Relaxed structures from a DFT study of these cases:
- an O vacancy with added 2 H near the interface of Si4O5N2 on Si(001)
- an O vacancy near the interface of Si4O5N2 on Si(001)

They can include metastable forms and reference structures, such as a clean host or a free molecule. Learned potentials proposed many of the starting structures, and made any amorphous part.

A periodic cell (H8N22O53Si154, charge +4), relaxed in r2SCAN:
237
Lattice="11.5491 0 0 0 11.5491 0 -0.5436 -0.5228 28.8671" pbc="T T T"
O 10.941 7.492 0.188
O 0.418 11.383 0.29
O 3.32 11.352 0.3
Si 10.328 11.466 0.505
Si 2.211 3.62 0.648
Si 9.322 3.945 0.632
O 5.158 6.09 0.56
Si 4.581 7.606 0.613
Si 4.959 11.326 0.629
Si 5.237 3.363 0.856
Si 9.496 7.543 1.05
Si 2.288 7.635 1.012
Si 1.866 11.385 1.112
O 5.626 8.15 1.736
Si 9.575 1.842 1.799
Si 5.486 5.327 2.026
Si 1.794 5.571 2.015
Si 9.555 9.657 1.995
Si 5.502 1.517 2.134
Si 1.846 1.866 2.206
Si 9.38 5.602 2.272
Si 5.561 9.712 2.266
Si 1.826 9.459 2.375
Si 7.601 1.747 3.256
Si 11.367 1.877 3.399
Si 11.417 5.584 3.436
Si 7.384 5.66 3.433
Si 7.618 9.69 3.405
Si 3.654 5.589 3.491
Si 11.353 9.476 3.519
Si 3.699 1.748 3.615
Si 3.709 9.572 3.716
Si 7.5 3.674 4.719
Si 7.496 7.644 4.718
Si 11.373 -0.086 4.775
Si 7.586 -0.036 4.822
Si 11.364 7.514 4.814
Si 3.705 3.704 4.898
Si 11.385 3.713 4.851
Si 3.703 7.525 4.866
Si 3.651 11.454 5.025
Si 9.417 3.694 6.148
Si 9.411 7.527 6.131
Si 1.753 3.673 6.221
Si 5.647 3.664 6.2
Si 1.742 7.524 6.181
Si 5.638 7.551 6.184
Si 1.679 11.421 6.233
Si 5.658 11.422 6.208
Si 9.486 11.436 6.181
Si 5.649 5.61 7.539
Si 9.419 5.614 7.527
Si 1.71 9.459 7.52
Si 5.613 9.471 7.539
Si 9.445 9.465 7.496
Si 1.727 1.76 7.589
Si 5.624 1.752 7.576
Si 9.454 1.778 7.553
Si 1.747 5.609 7.567
Si 3.677 1.706 8.895
Si 7.536 1.718 8.922
Si 11.366 1.738 8.933
Si 3.701 5.59 8.903
Si 7.533 5.591 8.935
Si 11.353 5.591 8.91
Si 11.356 9.445 8.884
Si 3.646 9.455 8.852
Si 7.535 9.451 8.89
Si 3.681 3.616 10.232
Si 3.655 7.552 10.234
Si -0.179 3.644 10.271
Si 7.52 3.632 10.253
Si -0.178 7.542 10.254
Si 7.525 7.54 10.262
Si -0.179 11.341 10.285
Si 3.652 11.33 10.259
Si 7.519 11.341 10.297
Si 1.77 3.588 11.601
Si 5.593 3.602 11.598
Si 9.432 3.571 11.595
Si 1.742 7.49 11.633
Si 9.457 7.536 11.609
Si 5.575 7.587 11.591
Si 5.557 11.31 11.633
Si 1.755 11.303 11.657
Si 9.451 11.32 11.654
Si 9.467 5.535 12.818
Si 5.508 5.602 12.805
Si 1.752 5.505 12.926
Si 1.751 1.675 13.016
Si 5.562 1.664 12.989
Si 9.431 1.671 13.03
Si 1.793 9.389 13.059
Si 9.441 9.421 13.055
Si 5.595 9.45 13.092
Si 7.481 5.636 13.987
Si -0.214 5.338 14.205
Si 3.679 5.575 14.282
Si -0.181 1.634 14.386
Si 7.477 1.597 14.371
Si 3.671 1.741 14.399
Si -0.165 9.292 14.38
Si 3.694 9.361 14.511
Si 7.546 9.479 14.492
Si 7.293 3.729 15.256
Si -0.156 7.235 15.521
Si 7.45 7.391 15.538
Si 3.59 3.705 15.732
Si 3.768 -0.177 15.777
Si -0.28 3.506 15.795
Si 3.703 7.372 15.845
Si -0.156 11.22 15.76
Si 7.586 -0.186 16.075
Si 9.399 6.847 16.641
Si 9.042 3.685 16.695
Si 5.6 4.32 16.776
Si 1.773 0.207 16.946
Si 5.716 6.662 16.924
Si 1.67 6.767 16.899
Si 1.672 4.273 17.022
H 1.717 1.693 17.054
Si 5.543 -0.161 17.344
Si 9.723 -0.077 17.39
N 9.23 5.234 17.416
O 8.298 2.551 17.751
O 1.419 7.731 18.245
O 6.035 3.821 18.346
N 9.609 7.489 18.269
O 5.226 10.038 18.301
N 5.623 1.211 18.528
O 6.166 6.811 18.52
O 10.343 1.048 18.56
Si 6.899 2.482 18.586
O 1.922 3.563 18.566
O 9.837 10.156 18.711
Si 9.603 5.88 18.918
Si 1.871 -0.152 19.237
Si 9.119 8.651 19.296
O 11.06 5.425 19.498
Si 1.786 8.258 19.696
Si 4.387 9.892 19.684
N 3.482 -0.155 19.828
O 3.357 8.65 19.787
Si 4.525 1.218 19.859
Si 6.987 6.92 19.896
N 7.574 8.618 19.914
N 1.046 9.944 19.867
Si 10.782 1.401 20.044
Si 10.952 10.023 20.047
O 7.471 2.25 20.095
Si 1.94 3.159 20.091
N 1.009 1.437 20.195
N 8.429 5.898 20.153
O 10.171 8.762 20.608
N 3.46 2.517 20.671
O 1.286 7.089 20.728
O 7.684 -0.337 20.85
O 10.444 -0.118 20.891
Si 0.349 5.723 20.865
O 5.403 9.829 20.934
O 10.121 2.47 20.993
O 1.308 4.334 21.016
H 6.033 6.735 20.987
H 9.463 -0.21 21.115
Si 7.004 9.706 21.104
H 1.162 1.186 21.186
Si 7.15 1.175 21.253
N 5.447 1.215 21.398
Si 8.98 5.668 21.787
Si 4.26 2.124 22.117
N 10.704 5.877 22.075
O 8.592 4.159 22.279
Si 9.264 2.719 22.419
O 8.057 1.621 22.5
O 8.058 6.737 22.541
O 7.433 9.284 22.586
H 0.763 -0.32 22.884
O 5.667 7.537 23.353
Si 7.257 7.857 23.38
O 3.958 2.234 23.635
O 10.27 2.441 23.613
Si 10.97 6.238 23.774
H 1.014 4.589 23.953
O 10.86 7.835 24.05
Si 1.104 -0.335 24.339
N 0.87 5.517 24.334
O 3.275 8.2 24.263
O 2.659 0.145 24.387
H 7.173 4.389 24.455
O 9.629 5.626 24.455
Si 4.733 7.608 24.69
O 0.21 0.818 25.028
Si 3.686 1.209 25.022
N 7.868 7.835 24.954
N 0.919 9.648 24.981
Si 10.508 1.83 25.13
N 7.14 5.054 25.211
Si 10.948 8.901 25.296
O 9.835 10.071 25.329
O 5.052 0.49 25.417
O 4.641 6.122 25.36
Si 8.413 6.177 25.39
Si 2.236 8.653 25.446
O 9.208 1.032 25.634
N 5.397 8.721 25.811
O 10.826 3.086 26.046
Si 1.38 5.696 25.999
N 7.306 10.643 26.018
O 3.063 2.151 26.134
O 1.8 7.248 26.113
Si 7.071 8.925 26.072
Si 8.934 -0.454 26.246
Si 5.76 5.255 26.206
O 2.532 4.649 26.444
O 2.983 9.553 26.544
Si 6.002 0.027 26.702
O 10.904 8.097 26.689
N 5.142 3.779 26.822
N 8.923 6.291 26.986
Si 3.443 3.458 27.083
N 0.055 5.448 27.063
Si 4.442 9.214 27.15
O 6.559 1.395 27.352
Si -0.376 3.828 27.446
O 6.325 6.17 27.425
Si 10.505 6.708 27.461
O 7.472 8.491 27.582
O 9.28 11.036 27.817
N 5.107 10.639 27.86
Si 6.139 2.858 27.97
Si 7.658 6.908 28.001
O 0.79 2.957 28.13
O 4.288 7.976 28.155
O 7.519 3.551 28.445
O 9.998 3.818 28.513
H 1.253 7.364 28.513
N 3.228 3.071 28.756

A periodic cell (H8N22O53Si154, charge +4), relaxed in r2SCAN:
237
Lattice="11.5491 0 0 0 11.5491 0 -0.5436 -0.5228 28.8671" pbc="T T T"
O 10.938 7.454 0.156
O 0.419 11.382 0.308
O 3.311 11.353 0.298
Si 10.324 11.467 0.489
Si 2.228 3.604 0.631
Si 9.334 3.933 0.616
O 5.134 6.085 0.562
Si 4.565 7.603 0.59
Si 4.956 11.334 0.602
Si 5.243 3.354 0.837
Si 9.498 7.527 1.015
Si 2.278 7.626 1.018
Si 1.865 11.384 1.119
O 5.645 8.175 1.668
Si 9.573 1.838 1.809
Si 5.484 5.323 2.02
Si 1.801 5.559 2.029
Si 9.554 9.644 1.982
Si 5.508 1.519 2.137
Si 1.849 1.872 2.226
Si 9.393 5.6 2.262
Si 5.563 9.713 2.253
Si 1.824 9.448 2.39
Si 7.605 1.741 3.263
Si 11.365 1.876 3.402
Si 7.394 5.649 3.42
Si 11.42 5.576 3.437
Si 7.619 9.687 3.4
Si 3.659 5.573 3.495
Si 11.343 9.484 3.517
Si 3.707 1.737 3.618
Si 3.713 9.56 3.714
Si 7.499 3.675 4.725
Si 7.499 7.639 4.715
Si 11.371 -0.084 4.79
Si 7.589 -0.043 4.829
Si 11.367 7.517 4.818
Si 3.705 3.699 4.913
Si 11.381 3.716 4.864
Si 3.708 7.516 4.877
Si 3.659 11.442 5.035
Si 9.41 7.528 6.131
Si 9.482 -0.113 6.192
Si 1.752 3.67 6.229
Si 5.65 3.661 6.208
Si 9.415 3.694 6.155
Si 1.743 7.525 6.184
Si 5.645 7.547 6.187
Si 1.681 11.419 6.239
Si 5.665 11.418 6.218
Si 5.641 5.611 7.548
Si 9.418 5.618 7.531
Si 1.712 9.461 7.53
Si 5.613 9.471 7.547
Si 9.444 9.467 7.504
Si 1.726 1.762 7.599
Si 5.62 1.755 7.587
Si 9.451 1.783 7.563
Si 1.742 5.611 7.573
Si 3.675 1.706 8.907
Si 7.534 1.717 8.93
Si 11.362 1.736 8.94
Si 3.695 5.595 8.91
Si 7.533 5.596 8.939
Si 11.349 5.597 8.918
Si 11.353 9.447 8.89
Si 3.647 9.456 8.861
Si 7.535 9.453 8.898
Si 3.671 3.625 10.238
Si 3.645 7.556 10.241
Si -0.183 3.648 10.275
Si 7.512 3.639 10.257
Si -0.182 7.548 10.26
Si 7.518 7.544 10.267
Si -0.183 11.344 10.295
Si 3.647 11.335 10.271
Si 7.512 11.346 10.305
Si 1.762 3.589 11.612
Si 5.586 3.604 11.602
Si 9.427 3.569 11.6
Si 1.735 7.503 11.647
Si 5.567 7.599 11.596
Si 9.451 7.551 11.617
Si 5.552 11.318 11.645
Si 1.749 11.309 11.672
Si 9.445 11.325 11.663
Si 9.457 5.545 12.81
Si 5.484 5.612 12.798
Si 1.735 5.514 12.928
Si 1.744 1.681 13.033
Si 5.553 1.676 13.002
Si 9.428 1.675 13.044
Si 1.784 9.4 13.079
Si 9.429 9.434 13.07
Si 5.587 9.459 13.101
Si 7.464 5.647 13.975
Si -0.232 5.344 14.21
Si 3.662 5.583 14.286
Si -0.186 1.633 14.413
Si 7.47 1.596 14.385
Si 3.664 1.74 14.419
Si -0.178 9.326 14.405
Si 3.691 9.39 14.528
Si 7.529 9.511 14.511
Si 7.272 3.742 15.236
Si -0.174 7.25 15.51
Si 7.426 7.404 15.52
Si 3.57 3.72 15.734
Si 3.753 -0.162 15.814
Si -0.293 3.523 15.804
Si 3.683 7.387 15.839
Si -0.139 11.241 15.804
Si 7.559 -0.164 16.115
Si 9.374 6.859 16.629
Si 9.009 3.686 16.69
Si 5.59 4.324 16.774
Si 5.697 6.67 16.918
Si 1.645 6.792 16.906
Si 1.785 0.194 17.023
H 1.722 1.687 16.987
Si 1.661 4.294 17.055
Si 5.511 -0.113 17.419
Si 9.713 -0.059 17.431
N 9.196 5.247 17.389
O 8.241 2.545 17.684
N 9.579 7.506 18.243
O 1.391 7.794 18.21
O 6.046 3.839 18.314
O 5.199 10.052 18.312
O 6.157 6.829 18.499
O 10.248 1.062 18.569
N 5.596 1.226 18.572
Si 6.869 2.471 18.597
O 1.903 3.649 18.556
O 9.822 10.167 18.697
Si 9.582 5.896 18.894
Si 9.114 8.674 19.283
Si 1.844 -0.013 19.359
O 11.038 5.436 19.447
Si 1.755 8.309 19.68
Si 4.345 9.932 19.704
O 3.332 8.665 19.774
N 3.475 -0.134 19.864
Si 6.973 6.952 19.88
N 7.565 8.637 19.893
N 1.026 9.983 19.881
Si 4.488 1.277 20.005
Si 10.891 1.442 20.008
N 1.03 1.47 20.017
O 7.529 2.271 20.064
Si 1.951 3.07 20.07
N 8.415 5.922 20.131
Si 10.94 10.063 20.068
N 3.496 2.578 20.594
O 10.158 8.779 20.593
O 1.263 7.091 20.674
O 7.657 -0.317 20.82
Si 0.369 5.685 20.801
O 10.438 -0.082 20.881
O 10.177 2.51 20.941
O 5.382 9.794 20.938
H 9.441 -0.131 21.038
O 1.287 4.311 20.966
H 6.031 6.759 20.978
Si 6.985 9.743 21.076
Si 7.11 1.219 21.235
N 5.455 1.301 21.439
Si 8.989 5.651 21.741
N 10.718 5.864 22.033
Si 4.465 2.632 22.189
Si 9.297 2.709 22.334
O 8.617 4.157 22.252
O 8.118 1.601 22.445
O 8.092 6.703 22.565
O 7.434 9.274 22.556
H 1.209 -0.364 22.888
O 5.685 7.513 23.346
Si 7.278 7.853 23.334
O 3.666 1.8 23.454
O 10.27 2.46 23.579
H 1.478 5.043 23.698
Si 10.973 6.211 23.714
O 10.792 7.818 23.988
H 7.069 4.504 24.327
N 0.884 5.555 24.338
O 3.263 8.115 24.267
Si 1.125 -0.432 24.351
O 9.683 5.597 24.489
Si 4.751 7.562 24.663
O 0.18 0.732 24.903
Si 3.74 1.228 24.944
N 7.878 7.823 24.931
O 2.674 -0.103 24.959
Si 10.511 1.8 25.038
N 0.9 9.546 24.979
N 7.151 5.029 25.188
Si 8.423 6.154 25.347
Si 10.903 8.833 25.253
O 9.836 10.035 25.343
O 5.097 0.509 25.414
O 4.647 6.094 25.363
Si 2.203 8.532 25.427
O 9.225 1.006 25.604
H 2.907 10.718 25.73
N 5.4 8.701 25.786
O 10.886 2.984 26.033
Si 1.38 5.656 25.995
Si 7.086 8.905 26.039
N 7.317 10.623 26.026
O 3.126 2.161 26.091
Si 8.945 -0.463 26.225
Si 5.782 5.234 26.185
O 1.858 7.197 26.234
O 2.542 4.636 26.465
O 2.995 9.564 26.46
O 10.902 8.018 26.644
Si 6.026 0.028 26.681
N 5.167 3.767 26.829
N 0.041 5.392 27.035
N 8.898 6.252 26.968
Si 3.469 3.44 27.053
Si 4.472 9.194 27.121
O 6.586 1.369 27.389
Si -0.371 3.765 27.407
O 6.308 6.146 27.432
Si 10.485 6.646 27.426
O 7.453 8.47 27.565
N 5.091 10.632 27.834
O 9.292 11.041 27.808
Si 6.153 2.845 27.959
Si 7.649 6.886 27.972
O 0.791 2.924 28.142
O 4.207 7.975 28.119
O 7.515 3.553 28.466
O 10 3.764 28.479
H 1.222 7.359 28.531
N 3.239 3.049 28.743

A periodic cell (H8N22O53Si154, charge +3, net moment 1 μB), relaxed in r2SCAN:
237
Lattice="11.5491 0 0 0 11.5491 0 -0.5436 -0.5228 28.8671" pbc="T T T"
O 10.916 7.387 0.179
O 3.313 11.35 0.299
O 0.429 11.368 0.259
Si 10.332 11.459 0.494
Si 2.219 3.591 0.647
Si 9.306 3.913 0.623
O 5.169 6.066 0.578
Si 4.587 7.575 0.644
Si 4.954 11.313 0.635
Si 5.228 3.336 0.837
Si 9.47 7.505 1.038
Si 2.286 7.618 1.014
Si 1.864 11.378 1.123
Si 9.571 1.825 1.805
O 5.59 8.121 1.801
Si 5.482 5.287 2.038
Si 1.795 5.551 2.013
Si 9.557 9.634 1.971
Si 5.496 1.504 2.137
Si 1.844 1.857 2.22
Si 9.369 5.572 2.268
Si 5.548 9.702 2.282
Si 1.824 9.448 2.377
Si 7.595 1.739 3.263
Si 11.361 1.876 3.406
Si 7.379 5.64 3.44
Si 11.411 5.579 3.432
Si 7.619 9.682 3.397
Si 3.65 5.58 3.498
Si 11.346 9.472 3.514
Si 3.698 1.745 3.626
Si 3.698 9.578 3.73
Si 7.495 3.665 4.732
Si 7.493 7.637 4.715
Si 11.365 -0.087 4.776
Si 7.583 -0.045 4.823
Si 11.357 7.512 4.813
Si 3.697 3.703 4.909
Si 11.378 3.716 4.856
Si 3.698 7.525 4.869
Si 3.643 -0.09 5.039
Si 9.406 7.533 6.134
Si 9.479 -0.105 6.186
Si 1.744 3.683 6.231
Si 5.64 3.671 6.211
Si 9.412 3.701 6.158
Si 1.735 7.533 6.184
Si 5.634 7.559 6.186
Si 1.667 11.433 6.241
Si 5.654 11.427 6.214
Si 5.643 5.622 7.547
Si 9.413 5.625 7.535
Si 1.702 9.471 7.524
Si 5.608 9.48 7.546
Si 9.439 9.475 7.501
Si 1.717 1.773 7.599
Si 5.617 1.761 7.584
Si 9.449 1.788 7.561
Si 1.739 5.622 7.575
Si 3.669 1.727 8.904
Si 7.528 1.74 8.929
Si 11.357 1.759 8.945
Si 3.693 5.613 8.911
Si 7.528 5.612 8.943
Si 11.346 5.613 8.921
Si 3.638 9.478 8.858
Si 7.531 9.473 8.897
Si 11.35 9.467 8.891
Si 3.675 3.641 10.242
Si 3.647 7.579 10.242
Si -0.188 -0.186 10.296
Si 7.511 -0.181 10.305
Si -0.188 3.668 10.282
Si 7.511 3.655 10.262
Si -0.185 7.569 10.263
Si 7.521 7.565 10.269
Si 3.645 11.354 10.269
Si 5.55 -0.201 11.643
Si 1.762 3.619 11.611
Si 5.586 3.634 11.611
Si 9.422 3.6 11.605
Si 1.734 7.529 11.644
Si 5.57 7.628 11.594
Si 9.45 7.575 11.619
Si 1.747 -0.211 11.668
Si 9.442 -0.192 11.665
Si 5.5 5.646 12.806
Si 9.46 5.572 12.818
Si 1.742 5.543 12.932
Si 1.742 1.711 13.031
Si 5.556 1.7 13.008
Si 9.428 1.707 13.049
Si 1.784 9.43 13.074
Si 5.596 9.489 13.099
Si 9.425 9.463 13.066
Si 7.474 5.691 13.986
Si -0.226 5.373 14.209
Si 3.67 5.621 14.283
Si 7.473 1.634 14.39
Si -0.184 1.677 14.411
Si 3.66 1.78 14.415
Si -0.181 9.36 14.39
Si 3.697 9.419 14.516
Si 7.536 9.545 14.516
Si 7.288 3.781 15.241
Si -0.183 7.29 15.495
Si 7.439 7.447 15.541
Si 3.582 3.759 15.733
Si -0.174 -0.276 15.792
Si 3.769 -0.132 15.798
Si -0.28 3.56 15.818
Si 3.691 7.427 15.84
Si 7.582 -0.128 16.119
Si 9.028 3.732 16.688
Si 9.389 6.91 16.651
Si 5.601 4.359 16.772
Si 5.702 6.703 16.919
Si 1.638 6.84 16.869
Si 1.775 0.194 16.97
Si 1.68 4.349 17.048
H 1.72 1.69 17.053
Si 5.533 -0.076 17.391
N 9.212 5.291 17.4
Si 9.731 0.008 17.465
O 8.264 2.586 17.687
O 1.342 7.863 18.186
O 6.055 3.875 18.321
N 9.627 7.54 18.279
O 5.207 10.091 18.294
O 6.152 6.852 18.51
O 10.29 1.116 18.584
N 5.607 1.267 18.557
Si 6.893 2.514 18.588
O 1.981 3.758 18.572
O 9.886 10.203 18.738
Si 9.604 5.923 18.904
Si 1.882 0.125 19.292
Si 9.151 8.707 19.32
O 11.056 5.446 19.465
Si 1.785 8.249 19.653
O 3.331 8.689 19.737
Si 4.355 9.956 19.672
N 3.487 -0.092 19.854
Si 6.992 6.978 19.874
N 7.584 8.656 19.89
Si 4.528 1.311 19.97
N 1.084 1.563 19.979
Si 10.917 1.431 20.066
O 7.534 2.307 20.059
Si 1.973 3.129 20.059
N 8.429 5.943 20.136
N 1.054 9.97 20.051
Si 10.854 10.197 20.178
N 3.527 2.622 20.605
O 7.544 -0.306 20.742
O 1.313 7.071 20.671
O 10.159 8.844 20.658
Si 0.375 5.686 20.819
O 10.645 0.03 20.92
O 10.227 2.585 20.938
O 5.351 9.762 20.924
O 1.305 4.329 21
H 6.052 6.784 20.976
H 1.346 10.105 21.033
Si 6.965 9.761 21.056
Si 7.154 1.215 21.206
N 5.481 1.341 21.426
Si 8.988 5.683 21.751
N 10.725 5.921 22.039
Si 4.484 2.594 22.122
Si 9.314 2.726 22.306
O 8.634 4.185 22.261
O 8.128 1.626 22.426
O 7.4 9.301 22.546
O 8.077 6.738 22.556
H 0.818 10.718 22.935
Si 7.257 7.886 23.331
O 5.662 7.54 23.357
O 3.864 2.103 23.549
O 10.264 2.499 23.578
Si 11.012 6.249 23.715
H 1.177 4.679 23.796
O 11.025 7.882 24.031
Si 1.13 -0.393 24.304
H 7.079 4.518 24.296
N 0.883 5.502 24.308
O 3.233 8.17 24.308
O 2.658 0.012 24.464
O 9.681 5.72 24.467
Si 4.736 7.587 24.683
O 0.153 0.737 24.848
Si 3.706 1.191 24.902
N 7.879 7.854 24.922
Si 10.483 1.806 25.022
N 7.129 5.054 25.151
O 4.617 6.102 25.349
Si 8.396 6.181 25.347
Si 10.843 8.816 25.34
N 0.891 9.675 25.337
O 5.047 0.448 25.387
O 9.815 10.034 25.358
O 9.205 1.002 25.576
Si 2.277 8.515 25.566
N 5.387 8.7 25.813
O 10.887 2.963 26.033
Si 1.352 5.587 25.979
N 7.292 10.626 26.023
O 3.088 2.067 26.102
Si 7.069 8.912 26.051
Si 8.906 -0.448 26.237
Si 5.753 5.22 26.167
O 1.781 7.141 26.185
H 0.932 10.096 26.28
O 2.509 4.557 26.409
Si 5.975 0.018 26.673
O 10.855 7.998 26.704
O 2.981 9.438 26.657
N 5.137 3.747 26.794
Si 3.443 3.373 27.037
N 0.024 5.351 27.037
N 8.877 6.233 26.963
Si 4.492 9.172 27.195
O 6.552 1.373 27.336
Si -0.386 3.725 27.428
O 6.303 6.127 27.399
Si 10.46 6.585 27.459
O 7.461 8.454 27.559
O 9.293 -0.496 27.8
Si 6.126 2.836 27.95
N 5.11 10.625 27.865
Si 7.629 6.867 27.981
O 0.771 2.884 28.156
O 4.373 7.935 28.197
O 7.495 3.534 28.45
O 9.964 3.743 28.465
H 1.227 7.343 28.522
N 3.223 3.035 28.729

A periodic cell (H8N22O53Si154, charge +3, net moment 1 μB), relaxed in r2SCAN:
237
Lattice="11.5491 0 0 0 11.5491 0 -0.5436 -0.5228 28.8671" pbc="T T T"
O 10.937 7.454 0.17
O 0.418 11.389 0.291
O 3.32 11.358 0.302
Si 10.327 11.468 0.494
Si 2.219 3.612 0.642
Si 9.318 3.935 0.613
O 5.16 6.089 0.564
Si 4.587 7.604 0.616
Si 4.963 11.327 0.609
Si 5.228 3.354 0.835
Si 9.494 7.532 1.028
Si 2.29 7.636 1
Si 1.867 11.39 1.11
Si 9.573 1.842 1.796
O 5.602 8.141 1.773
Si 5.484 5.313 2.02
Si 1.801 5.572 2.007
Si 9.559 9.65 1.978
Si 5.499 1.516 2.126
Si 1.849 1.869 2.211
Si 9.385 5.596 2.256
Si 5.557 9.718 2.26
Si 1.828 9.461 2.367
Si 7.597 1.753 3.252
Si 11.365 1.885 3.396
Si 11.419 5.592 3.427
Si 7.388 5.657 3.421
Si 7.62 9.693 3.392
Si 3.655 5.596 3.489
Si 11.352 9.483 3.511
Si 3.702 1.755 3.615
Si 3.706 9.587 3.714
Si 7.498 3.68 4.718
Si 7.495 7.647 4.708
Si 11.369 -0.077 4.771
Si 7.584 -0.032 4.814
Si 11.382 3.724 4.848
Si 11.362 7.522 4.809
Si 3.702 3.714 4.898
Si 3.702 7.537 4.861
Si 3.646 -0.083 5.028
Si 9.414 3.709 6.148
Si 9.408 7.54 6.128
Si 1.672 -0.111 6.234
Si 9.481 -0.099 6.179
Si 1.749 3.689 6.222
Si 5.644 3.68 6.2
Si 1.74 7.54 6.178
Si 5.637 7.565 6.179
Si 5.656 11.434 6.205
Si 5.645 5.627 7.541
Si 9.414 5.63 7.529
Si 1.704 9.476 7.519
Si 5.61 9.486 7.537
Si 9.439 9.481 7.495
Si 1.721 1.778 7.592
Si 5.619 1.768 7.575
Si 9.449 1.794 7.554
Si 1.742 5.627 7.569
Si 3.672 1.729 8.898
Si 7.528 1.741 8.924
Si 11.359 1.76 8.937
Si 3.696 5.613 8.907
Si 7.527 5.613 8.94
Si 11.347 5.614 8.914
Si 3.641 9.478 8.852
Si 7.53 9.475 8.892
Si 11.351 9.468 8.885
Si 3.676 3.64 10.239
Si 3.648 7.58 10.238
Si -0.188 -0.186 10.29
Si 7.509 -0.182 10.301
Si -0.188 3.667 10.277
Si 7.509 3.654 10.261
Si -0.185 7.568 10.258
Si 7.517 7.566 10.266
Si 3.646 11.353 10.264
Si 5.549 -0.207 11.643
Si 1.762 3.616 11.607
Si 5.583 3.63 11.613
Si 9.422 3.597 11.602
Si 1.734 7.524 11.639
Si 5.567 7.623 11.597
Si 9.448 7.57 11.613
Si 9.441 -0.199 11.659
Si 1.748 11.333 11.662
Si 5.497 5.641 12.811
Si 9.454 5.568 12.816
Si 1.743 5.538 12.93
Si 1.743 1.704 13.024
Si 5.552 1.692 13.01
Si 9.421 1.698 13.043
Si 1.784 9.424 13.07
Si 5.591 9.485 13.104
Si 9.422 9.456 13.062
Si 7.472 5.681 13.991
Si -0.228 5.371 14.2
Si 3.667 5.614 14.289
Si 7.471 1.624 14.391
Si -0.187 1.668 14.398
Si 3.653 1.773 14.419
Si -0.182 9.341 14.384
Si 3.688 9.406 14.524
Si 7.536 9.527 14.517
Si 7.282 3.769 15.247
Si -0.186 7.278 15.504
Si 7.439 7.431 15.55
Si 3.582 3.749 15.74
Si 3.768 -0.141 15.807
Si -0.295 3.55 15.796
Si -0.188 11.259 15.781
Si 3.691 7.415 15.854
Si 7.575 -0.144 16.117
Si 9.023 3.718 16.692
Si 9.387 6.89 16.66
Si 5.601 4.344 16.785
Si 5.704 6.688 16.932
Si 1.635 6.83 16.881
Si 1.755 0.186 16.965
Si 1.655 4.331 17.018
H 1.694 1.671 17.149
Si 5.531 -0.099 17.4
N 9.219 5.271 17.41
Si 9.729 -0.013 17.458
O 8.276 2.563 17.699
O 1.341 7.842 18.213
O 6.06 3.849 18.334
N 9.628 7.521 18.287
O 5.204 10.072 18.31
O 1.899 3.654 18.544
O 6.153 6.835 18.522
O 10.358 1.11 18.573
N 5.599 1.247 18.563
Si 6.899 2.489 18.596
O 9.886 10.193 18.75
Si 9.604 5.902 18.919
Si 1.9 -0.017 19.276
Si 9.141 8.679 19.329
O 11.064 5.436 19.478
Si 1.79 8.214 19.681
Si 4.373 9.921 19.697
O 3.329 8.669 19.752
N 3.486 -0.124 19.875
Si 6.989 6.946 19.894
N 7.58 8.631 19.906
Si 4.529 1.291 19.974
Si 10.807 1.399 20.095
O 7.547 2.258 20.06
Si 2.03 3.21 20.062
N 8.426 5.912 20.143
N 1.054 9.956 20.086
N 1.077 1.502 20.156
Si 10.841 10.165 20.192
N 3.525 2.609 20.609
O 1.3 7.063 20.706
O 10.162 8.808 20.66
O 7.54 -0.332 20.751
O 10.6 0 20.932
Si 0.348 5.69 20.855
O 5.358 9.737 20.947
O 10.198 2.57 20.97
O 1.335 4.351 21.002
H 6.039 6.75 20.984
Si 6.974 9.731 21.088
H 1.324 10.078 21.083
Si 7.151 1.184 21.222
H 1.255 1.29 21.151
N 5.476 1.328 21.424
Si 8.968 5.656 21.775
Si 4.508 2.591 22.148
N 10.7 5.869 22.057
O 8.585 4.156 22.265
O 8.111 1.598 22.447
Si 9.284 2.714 22.366
O 8.062 6.734 22.54
O 7.417 9.287 22.567
H 0.91 11.076 22.834
O 5.665 7.525 23.352
Si 7.254 7.865 23.358
O 3.872 2.127 23.555
O 10.27 2.478 23.594
Si 10.963 6.217 23.755
H 1.046 4.591 23.897
O 10.85 7.815 24.033
Si 1.151 -0.406 24.317
N 0.862 5.497 24.314
O 3.267 8.181 24.271
H 7.113 4.445 24.38
O 2.689 0.031 24.472
O 9.627 5.611 24.45
Si 4.732 7.597 24.684
O 0.196 0.759 24.885
Si 3.708 1.199 24.925
N 7.865 7.83 24.938
N 0.913 9.599 24.996
Si 10.524 1.799 25.062
N 7.13 5.042 25.192
Si 10.939 8.867 25.29
O 9.832 10.036 25.346
O 5.081 0.5 25.384
O 4.631 6.114 25.363
Si 8.401 6.166 25.366
Si 2.229 8.609 25.464
O 9.232 1.012 25.611
N 5.396 8.714 25.804
O 10.897 3.011 26.024
Si 1.373 5.651 25.978
N 7.31 10.635 26.016
O 3.092 2.103 26.102
O 1.804 7.197 26.121
Si 7.073 8.92 26.056
Si 8.938 -0.462 26.232
Si 5.754 5.24 26.191
O 2.518 4.598 26.42
O 2.968 9.49 26.582
Si 5.997 0.031 26.668
O 10.904 8.049 26.677
N 5.139 3.765 26.812
Si 3.442 3.406 27.04
N 0.045 5.402 27.044
N 8.909 6.266 26.968
Si 4.45 9.204 27.146
O 6.568 1.384 27.352
Si -0.375 3.777 27.419
O 6.32 6.147 27.419
Si 10.496 6.662 27.441
O 7.47 8.476 27.568
N 5.102 10.643 27.842
O 9.282 11.042 27.81
Si 6.132 2.846 27.953
Si 7.652 6.892 27.979
O 0.772 2.924 28.154
O 4.339 7.978 28.177
O 7.495 3.553 28.459
O 9.97 3.772 28.456
H 1.244 7.362 28.504
N 3.223 3.054 28.733
